Calculated properties

the reaction Ru(cyclo[CH2CHCHCHCHCH])* → Ru* + cyclo[CH2CHCHCHCHCH]* on Ru(0001) precovered with 9.8 O per nm², 1.02 nm² cell by RPBE//rev-vdW-DF2 (remark: this method puts whole depositions too far uphill; the layer rearranges into a higher form than its reference, and a lower one may exist; an adsorbed state may be short-lived) → reaction energy with each species adsorbed separately 1.94 eV
elementary step CCHCHCHO* + * → CCHCCHO* + H* on Mo(321) by optB88-vdW//rev-vdW-DF2 (remark: not checked against measurements) → reaction energy with each species adsorbed separately -0.48 eV